ZrMoRu (I4mm, No. 107); hybrid DFT (HSE06); density of states N(E) averaged over approximately E_F ± 0.2 eV 0.510 states/eV per atom; average Fermi velocity 4.657 10⁵ m/s
Si₇C (Pm, No. 6), on the lattice of Ge7C; DFT (PBEsol); lowest q = 0 optical phonon frequency ν_opt (minus sign if imaginary) 113.8 cm⁻¹